Computed values

At the HSE06 level, CaZn(CO3)2 in R-3 shows a theoretical Eg (direct) of 7.12 eV.